Calculated properties

Hf2PtNiGe2 [P-4m2] / GGA-PBEsol (remark: doubtful: the gap is so narrow that the bands may be inverted) / effective mass of electrons 0.65 m0
KInTe2 (potassium indium telluride) [I4/mcm] / GGA-PBE / mh* (harmonic average over directions) 0.643 m0
intermetallic Nb3V3Ru2 [R3m] / PET-OMat-S (machine-learned potential) (remark: without LO-TO splitting) / ω_max(Γ) 280 1/cm
intermetallic MoAl5 [P6_322], uniaxial ε_[0001] = +2%, ε⊥ = 0 / GGA-PBEsol / calculated band-gap energy 0.0 eV
delta3-molybdenum mononitride, -1% (0001) biaxial strain / GGA-PBE / DOS within ~0.4 eV of EF 0.416 states/eV per atom / energy relative to the unstrained structure 4.177 meV/atom / average of the two in-plane principal stresses (tension taken as positive) -6.229 GPa
Ge9Si [I-4m2], +0.75% shear strain between [100] and [001] / Tersoff (force field) (remark: without LO-TO splitting) / ω_max(Γ) 432 1/cm
TiSi3O8 [P-4m2] / GGA-PBEsol / formation energy per atom -2.9 eV atom⁻¹
Ti3IrSi4 (titanium iridium silicide) [Pm] / GGA-PBEsol / DOS within ~0.2 eV of EF 0.563 states/eV per atom